{"compound": "tetragonal TiWCu", "space_group": "P4/nmm", "method": "PET-OMat-S (machine-learned potential)", "K0 [GPa]": 177}
{"compound": "trigonal ordered PbHgSe0.5S1.5", "space_group": "P3m1", "method": "PET-MAD-S 1.6 (machine-learned potential)", "K0 [GPa]": 44}
{"compound": "orthorhombic Ta2TiCr3P3", "space_group": "Amm2", "method": "r2SCAN meta-GGA", "K0 [GPa]": 246}
{"compound": "trigonal CoNi3Cu2", "space_group": "P-3m1", "method": "GGA-PBEsol", "K0 [GPa]": 206}